Task: estimate the MACE-MPA-0 (machine-learned potential) result for rhombohedral BAl4PSb4 [R3m].
Answer: stiffness matrix element C44 24.55 GPa, Poisson's ratio (Voigt–Reuss–Hill average) 0.318, Vickers hardness (empirical model) 3.933 GPa, isotropic aggregate VP 4.851 km s⁻¹, polycrystalline transverse sound velocity 2.507 km s⁻¹ and Debye temperature from elastic constants 283.9 K

Q: What does HSE give for hexagonal RbKAgSb [P-6m2]?
A: The calculated Eg^dir is 0.287 eV.

Q: What does r²SCAN give for Rb2CaBr2I2 [I4/mmm]?
A: The density is 3.495 g/cm3, the ⟨dNN⟩ is 3.150 angstrom, the cell parameter a is 5.645 angstrom, the cell parameter along the c axis is 18.62 angstrom and the mean bond length between the Br site and its 2 nearest neighbours is 2.823 angstrom.

Task: estimate the GGA-PBEsol result for tetragonal Rb2IrCl2Br4 [I4/mmm].
Answer: E_f -1.2 eV atom⁻¹